Computed values

Zn2ZrGe2 (Cmcm), (110) surface, 11.2 Å film | DFT-HSE06 (remark: doubtful: it includes the strain energy of another functional's geometry) | surface formation energy 1.36 J/m^2
Zn4SeSTe2 (I-4) | PET-MAD-S 1.6+D3(BJ) (machine-learned potential) | polycrystalline transverse sound velocity 2.248 km s⁻¹ | Debye temperature from elastic constants 258.6 K
AgLaBaS3 (Cmcm), Se_{S} (5-fold site), 1/18 substitution | r2SCAN+SOC (remark: doubtful: it includes the strain energy of another functional's geometry) | ΔE_sub 0.17 eV
Ba5Sb4 (Cmce), (001) surface, t_film = 13.5 Å | DFT-PBEsol | CBM depth below vacuum 1.95 eV
GaAl3TeSe3 (Cm) | rev-vdW-DF2 | mean atomic volume 26.5 Å³ per atom
SnAg2GeBr6 (R3), S_{Br} (site 1 of 2), 1/18 substitution | SG4 | ΔE_sub 1.13 eV
Al5NiTi (R3m), Si_{Al} (site 5 of 5), 1/20 substitution | DFT-r2SCAN | ΔE_sub 0.14 eV
Hf3Se4 (C2/m), (010) surface, t_film = 8.9 Å | HISS | calculated band-gap energy 0.00 eV